First-principles data

PBE predicts that tungsten hafnium oxide (WHfO4) [Pmmm] has an atomic volume of 12.2 Å³/atom.
MACE-MPA-0 (machine-learned potential) predicts that a neutral Ge vacancy (6-fold site) in Ge5SiN8 [R-3m] (28-atom cell, from the pure elements) has a defect formation enthalpy ΔHf of 6.68 eV.
optB88-vdW gives hafnium tin selenide (HfSn2Se6) [C2/m] an atomic volume of 27.1 Å³/atom.
PBEsol gives germanium incorporated on the aluminum sublattice (GeAl) (next to 9 Al and 5 Ru) in intermetallic Ru2Al3 [I4/mmm] (1 in 15) an a of 3.076 Å, a lattice parameter c of 14.22 Å, an average nearest-neighbor distance at the 14-coordinate dopant site of 2.769 Å and an atomic volume change ΔΩ/Ω0 of 0.042 %.
PW91 gives the (10-11) surface of calcium zinc arsenide (CaZn2As2) [P-3m1] (12.9 Å film) an E_vac − E_CBM of 3.73 eV.
r²SCAN predicts that arsenic incorporated on the germanium sublattice (AsGe) (next to 2 Ge and 2 Si) in ordered Si0.5Ge0.5 [Pmma] (1 in 16) has a calculated largest eigenvalue gap in the neighborhood of the Fermi level of 0.575 eV and a calculated electronic gap between occupied and empty levels of 0.000 eV. In the lab, Si0.5Ge0.5 (alloy, amorphous) shows an optical gap of 1.43 eV (film, hydrogenated a-Si,Ge:H, about 50 at.% Ge, magnetron sputtered, Tauc plot).
r²SCAN gives the (10-10) surface of tantalum niobium nitride (Ta5NbN6) [P-62m] (13.5 Å film) a work function Φ of 4.63 eV.
AM05 gives iron nickel arsenide (Fe3NiAs8) [P2/m] a mean density of states in a window of roughly ±0.4 eV centred on EF of 0.379 states/eV per atom, a spin polarization near the Fermi level of 15.70 % and a maximum local spin moment of 0.484 Bohr magnetons.